Computed values

Formula & Symmetry & System & Theory & Remark & Result & experiment \\
\hline
Zn2Al7 & P-31m & - & HSE06 & - & density of states N(E) averaged over approximately EF ± 0.2 eV 0.300 states/eV per atom & - \\
cubic Ag1 Au1 Sc1 Y1 & F-43m & - & r²SCAN & - & density of states N(E) averaged over approximately EF ± 0.2 eV 0.631 states/eV per atom; average vF 4.669 10⁵ m/s & - \\
tetragonal Ba2 Mg1 Si4 Zn3 & P-4m2 & Pb_Si (site 1 of 3), 12.5% Pb-doped & PBEsol & doubtful & density of states N(E) averaged over approximately EF ± 0.4 eV 0.273 states/eV per atom & - \\
Al3 Ni1 Sc3 Si2 & - & (10-10) film, ~11 Å thick, indexed on the ordered crystal's axes, outermost Sc replaced by Y & WC & - & vacuum work function 2.48 eV & - \\
AuCd-type NbPt & - & - & r²SCAN & - & unit cell dimension a 4.624 angstrom; length of lattice vector b 2.789 angstrom; unit-cell edge length c 5.032 angstrom; D_calc 14.74 g/cm3; average nearest-neighbour interatomic distance 2.789 angstrom; shortest interatomic distance d_min 2.789 angstrom & - \\
hexagonal Ca1 In1 Pt2 & P63/mmc & - & r²SCAN & - & formation enthalpy -0.82 eV atom⁻¹ & - \\
rhombohedral Re3 S4 Sn1 Te4 & R3m & As_S (next to 3 Re), 1-in-16 replacement & r²SCAN & - & density of states N(E) averaged over approximately EF ± 0.4 eV 0.398 states/eV per atom & - \\
Hf5C3Sn2 & C2/m & P substituting for C (site 2 of 2), 1 in 9 & r²SCAN & doubtful & substitution energy E_sub 0.71 eV & - \\
monoclinic Al1 As2 Ga3 Sb2 & Pm & Al_Sb (q = 0) (next to 4 Ga), supercell of 32 atoms & HSE06 & - & calculated energy separation between the highest filled and lowest empty states 0.000 eV & - \\
CdGeP2 chalcopyrite & - & Ca_Cd, 1-in-8 replacement & DD-r²SCANH & - & calculated largest spacing between adjacent energy levels near the Fermi level 1.627 eV; calculated energy separation between the highest filled and lowest empty states 1.627 eV & undoped CdGeP2 (I-42d): band gap 1.8 eV (0 K) \\
FeCo2Ni2 & R3m & (11-20) surface, 4.9 Å film & LDA & - & density of states N(E) averaged over approximately EF ± 0.2 eV 1.420 states/eV per atom; near-EF spin polarization -70.56 %; maximum local spin moment 3.067 μ_B & - \\
monoclinic Mo1 Ta1 & C2/m & - & HISS+SOC & - & calculated band gap 0.00 eV & - \\
TiTaC2 & P-3m1 & (10-10) surface, 6.3 Å film & HSE06 & doubtful: it includes the strain energy of another functional's geometry & surface energy per unit area 4.03 J/m^2 & - \\
monoclinic Au1 Bi1 Se3 Sr1 & P21/m & (110) surface, 10.8 Å thick layer & PBEsol & - & E_vac − E_CBM 4.26 eV & - \\
tetragonal Cu1 Ni2 Ti5 & I4/mmm & - & PBEsol & - & calculated band gap 0.00 eV & - \\
hexagonal Au1 Ba1 Cu1 & P-6m2 & Ag_Au, 1-in-8 replacement & PBEsol & - & substitution energy E_sub 0.87 eV & - \\
orthorhombic Ge1 Mg4 Sn3 Sr2 & C222 & Sb_Sn (4-fold site), 1-in-9 replacement & MACE-MPA-0 (machine-learned potential) & - & substitution energy E_sub -0.26 eV & - \\
breyite (CaSiO3) & P-1 & - & LDA & doubtful: it includes the strain energy of another functional's geometry & formation enthalpy -3.41 eV atom⁻¹ & formation enthalpy -377.9 kcal/mol (wollastonite, 298 K) \\
Zr2Ti3CrN6 & Amm2 & neutral N vacancy (site 5 of 6), 24-atom cell & PBEsol & - & average outward movement of the atoms coordinating the defect site 0.104 angstrom; maximum change in position of a host atom 0.118 angstrom & - \\
BaGa & P63/mmc & (11-20) surface, 14.0 Å film & r²SCAN & - & average nearest-neighbour interatomic distance 2.995 angstrom; separation of the film's two opposite outermost atomic planes 11.47 angstrom; shortest interatomic distance d_min 2.559 angstrom & - \\
rhombohedral Pd1 Pt1 Si4 & R-3m & (11-20) surface, 4.1 Å thick layer & LDA & - & vacuum work function 4.63 eV & - \\
CdSn4Se5 & I4/m & (100) surface, 18.6 Å film & PET-MAD-S 1.6 (machine-learned potential) & - & surface energy per unit area 0.26 J/m^2 & - \\
Al6 Cu3 Ir1 & - & (11-20) film, about 8 Å thick, with titanium in place of the outermost aluminum & r²SCAN & doubtful & vacuum work function 3.92 eV & - \\
NbPt5Pd2 & I4/mmm & neutral Pt-on-Nb antisite, 32-atom cell & PBEsol & - & density of states N(E) averaged over approximately EF ± 0.4 eV 0.992 states/eV per atom & - \\